{"compound": "monoclinic InGa₅As₆", "space_group": "Cm, monoclinic", "method": "PBEsol", "shortest distance between two atoms [Å]": 2.450}
{"compound": "TiO2(B)", "space_group": "C2/m", "method": "r2SCAN", "shortest distance between two atoms [Å]": 1.770}
{"compound": "monoclinic WMoSi₄", "space_group": "C2/m, monoclinic", "method": "LDA", "shortest distance between two atoms [Å]": 2.568}
{"compound": "GeSiO4", "space_group": "P21", "method": "r2SCAN", "shortest distance between two atoms [Å]": 1.602}
{"compound": "monoclinic AlAsN₂O", "space_group": "Cc, monoclinic", "method": "PBEsol", "shortest distance between two atoms [Å]": 1.700}
{"compound": "monoclinic ZrTiO₄", "space_group": "C2/m, monoclinic", "method": "PBEsol", "shortest distance between two atoms [Å]": 1.892}
{"compound": "monoclinic Pt₃Ge", "space_group": "C2/m, monoclinic", "method": "PBEsol", "shortest distance between two atoms [Å]": 2.452}
{"compound": "monoclinic Li₃Zn₂SbO₆", "space_group": "C2/m, monoclinic", "method": "PBE", "shortest distance between two atoms [Å]": 2.018}
{"compound": "monoclinic HfWNi₄", "space_group": "C2/m, monoclinic", "method": "PBEsol", "shortest distance between two atoms [Å]": 2.459}
{"compound": "monoclinic HfZrO₄", "space_group": "Pc, monoclinic", "method": "PBEsol", "shortest distance between two atoms [Å]": 2.025}
{"compound": "monoclinic HfTiGe₂", "space_group": "P2₁/m, monoclinic", "method": "PBEsol", "shortest distance between two atoms [Å]": 2.577}
{"compound": "Ga3AlN2P2", "space_group": "Cm", "method": "r2SCAN", "shortest distance between two atoms [Å]": 1.878}
{"compound": "monoclinic Y₂ScInN₄", "space_group": "C2/m, monoclinic", "method": "PBEsol", "shortest distance between two atoms [Å]": 2.293}
{"compound": "monoclinic Sn₃Ge", "space_group": "C2/c, monoclinic", "method": "PBEsol", "shortest distance between two atoms [Å]": 2.677}
{"compound": "monoclinic YAl₄N₅", "space_group": "C2/m, monoclinic", "method": "PBEsol", "shortest distance between two atoms [Å]": 1.975}
{"compound": "monoclinic Nb₂CN", "space_group": "C2/m, monoclinic", "method": "PBE", "shortest distance between two atoms [Å]": 2.189}
{"compound": "monoclinic InGaAl₂S₆", "space_group": "Cm, monoclinic", "method": "PBEsol", "shortest distance between two atoms [Å]": 2.250}
{"compound": "monoclinic Al₂Ga₂P₂AsSb", "space_group": "Cm, monoclinic", "method": "PBEsol", "shortest distance between two atoms [Å]": 2.362}
{"compound": "monoclinic HfMoAs₄", "space_group": "Cm, monoclinic", "method": "PBEsol", "shortest distance between two atoms [Å]": 2.455}
{"compound": "cubic CsO4Cl", "space_group": "F-43m", "system": "(110) surface, 8.6 Å film", "method": "PBE", "shortest distance between two atoms [Å]": 1.460}
{"compound": "monoclinic ZrTiN₂", "space_group": "C2/m, monoclinic", "method": "PBEsol", "shortest distance between two atoms [Å]": 2.117}
{"compound": "monoclinic Ti₃Cr₂N₅", "space_group": "C2/m, monoclinic", "method": "PBEsol", "shortest distance between two atoms [Å]": 1.993}
{"compound": "AlTaO4", "space_group": "C2/m", "method": "r2SCAN", "shortest distance between two atoms [Å]": 1.811}
{"compound": "monoclinic In₃AlGaAs₅", "space_group": "Cm, monoclinic", "method": "PBEsol", "shortest distance between two atoms [Å]": 2.451}
{"compound": "MgAg2", "space_group": "C2/m", "method": "PBE", "shortest distance between two atoms [Å]": 2.877}
{"compound": "monoclinic SnGeTe₂", "space_group": "Cm, monoclinic", "method": "PBEsol", "shortest distance between two atoms [Å]": 2.870}
{"compound": "high-temperature LaBO₃", "method": "PBE", "shortest distance between two atoms [Å]": 1.380}
{"compound": "monoclinic CoNiGeSi", "space_group": "P2₁, monoclinic", "method": "PBEsol", "shortest distance between two atoms [Å]": 2.300}
{"compound": "tetragonal CsKH₂F₄", "space_group": "I422, tetragonal", "system": "(100) face, 11.9 Å thick film", "method": "PBEsol", "remark": "doubtful: the cells may differ in a second way, such as a distortion that only some of them made, so their differences needn't come from the stated change", "shortest distance between two atoms [Å]": 1.100}
{"compound": "monoclinic In₆Sn", "space_group": "C2/m, monoclinic", "method": "PBEsol", "shortest distance between two atoms [Å]": 3.190}
{"compound": "monoclinic GaAlS₃", "space_group": "Cc, monoclinic", "method": "r2SCAN", "shortest distance between two atoms [Å]": 2.183}
{"compound": "monoclinic Al₂Si₂O₇", "space_group": "C2/c, monoclinic", "method": "r2SCAN", "shortest distance between two atoms [Å]": 1.590}